Simulation summary

r2SCAN+rVV10 run on bare W(110), reaction PC8H19O3* → C8H18 + PHO3* at a full inhibitor layer of octylphosphonic acid (bound by OctPO3H2 → PC8H18O3* + ½ H2; 5.4 per nm²), 1.48 nm² cell finished: P–C separation at the saddle point for the bond that breaks = 2.30 Å, lower limit on the imaginary-mode wavenumber at the TS = 1120 1/cm